r2SCAN on r2SCAN+rVV10 geometries gives a surface Zn atom (bonded to 3 O, and to Cl of the adsorbate; level with the adsorbate-free surface's top heavy atom; one of 2 alike) beside the adsorbed product of the step MoO2Cl2 → MoO2Cl* + Cl* on bare wurtzite ZnO(10-10) (coverage 0.75 per nm²) (remark: the product may have lower forms) a ground-state q_Bader(Zn) of 1.26 e, a q_Bader(Zn) with the core hole (hole charge included) of 1.82 e and a difference between the highest and lowest initial-state Zn 2p3/2 shifts of like atoms of 0.06 eV.

r2SCAN on r2SCAN+rVV10 geometries gives a surface Zn atom (bonded to 3 O, and to C and Zn of the adsorbate; 1.4 Å below the adsorbate-free surface's top heavy atom) beside intact adsorbed ZnEt2 on InGaZnO₄ (amorphous, bare surface) (coverage 0.86 × 10¹⁴ cm⁻²) (remark: one small patch, and a learned potential made the glass; at best metastable, as a reacted form is lower) a ground-state q_Bader(Zn) of 1.19 e and a q_Bader(Zn) with the core hole (hole charge included) of 1.74 e.